Calculated properties

compound	case	method	remark	result
α-cristobalite SiO2(101) with 4.9 single silanols per nm²	reaction Hf-O-H* + LaCp3 → Hf-O-La(C5H5)2* + CpH (next cycle's ligand exchange; following O-H* + HfCl4 → O-HfCl3* + HCl and then O-HfCl3* + H2O → O-HfCl2(OH)* + HCl and then O-HfCl2(OH)* + H2O → O-HfCl(OH)2* + HCl and then O-HfCl(OH)2* + H2O → O-Hf(OH)3* + HCl; the grafted Hf is bonded to one O and one OH of the surface), 1.63 nm² cell	HSE06-D3(BJ)//r²SCAN+rVV10	not checked against measurements	E_ads before reaction (negative = bound) -1.53 eV; overall reaction energy, from separated reactants to separated products -0.37 eV; energy change from the separated reactants to the separated products, at the energetically preferred site found -0.75 eV; energy change from separated reactants to products still adsorbed on the surface -1.33 eV; ΔE_des of the gaseous product 0.96 eV
stepped H-covered Si(001)-(2×1) with SB steps of the nonrebonded type	reaction Si2H6(g) + H* → Si2H5* + H2(g) (exchange with a surface group; the molecule's Si atom gives one of its own H atoms to the leaving group, and takes the surface's) at a surface Si atom at a step's edge, 4.73 nm² simulation cell	HSE06-D3(BJ)//r²SCAN+rVV10	not checked against measurements	E_ads before reaction (negative = bound) -0.45 eV; overall reaction energy, from separated reactants to separated products -0.34 eV; energy change from separated reactants to products still adsorbed on the surface -0.38 eV; ΔE_des of the gaseous product 0.04 eV